Calculated properties

Compound  Symmetry  System  Functional  Remark  Result
rutile-type iridium dioxide (101)  -  10.3-Å-thick slab  MACE-MPA-0 (machine-learned potential)  -  surface energy 1.73 J/m2
InGa5P3As3  Pmm2  neutral O interstitial (O_i), 24 atoms per supercell, pure elements as reference  MACE-MPA-0+D3(BJ) (machine-learned potential)  -  formation energy -1.46 eV
MnPd5S  P4/mmm  Co-on-Mn substitution (Co_Mn), substitution level 1/4  DFT (PBEsol)  -  substitution energy 1.33 eV
SrZrCu10  Pmmm  neutral Cu vacancy (V_Cu) (site 2 of 5), 24 atoms per supercell, pure elements as reference  DFT (r2SCAN)  -  formation energy 1.00 eV
Ag5Ga4 (100)  I4/mmm  9.9-Å-thick slab  DFT (r2SCAN)  -  work function 4.15 eV
Ca3PdZn8 (100)  C2/m  13.1-Å-thick slab  DFT (PBEsol)  -  surface energy 0.92 J/m2
sodium manganate(VII)  P21/c  neutral O vacancy (V_O) (site 4 of 4), 24 atoms per supercell, pure elements as reference  MS-B86bl  doubtful: it includes the strain energy of another functional's geometry  formation energy 0.89 eV
YWN3  Pm  -  DFT (r2SCAN)  -  calculated widest gap near the Fermi level 1.265 eV; calculated gap between filled and empty levels 1.265 eV
Sc2SbTe  R-3m  -  DFT (r2SCAN)  -  density of states within about 0.4 eV of the Fermi level 0.535 states/eV per atom
AgAl5  P-3m1  -  PET-OMAD-S (machine-learned potential)  without LO-TO splitting  highest zone-center phonon 318 cm-1
NbRh  P2/m  Pt-on-Rh substitution (Pt_Rh) (site 2 of 2), substitution level 1/12  DFT (r2SCAN)  -  lattice constant a 4.876 Å; lattice constant b 2.834 Å; lattice constant c 7.022 Å; mean distance from the doped site to its 12 nearest neighbours 2.827 Å; change in volume per atom 0.232 %
CsRbCd2Sb2  P-3m1  Bi-on-Sb substitution (Bi_Sb), substitution level 1/8  DFT-LDA  -  calculated gap between filled and empty levels 0.000 eV